We ran r2SCAN+rVV10 on r2SCAN geometries on (111) cleavage through a layer of substitutional Al on Cu sites in Cu (space group #225) (9.04 Al per nm² or 1 per 2 primitive cells of the plane, neutral cell, cut between atomic planes 2.06 Å apart) (remark: the same calculation in r2SCAN missed its lab check) and found that its change in relaxed work of separation per Al atom (bulk-to-surface segregation energy, negative if embrittling) is -0.32 eV and its relative change in relaxed work of separation with respect to the pure crystal is -12.5 %.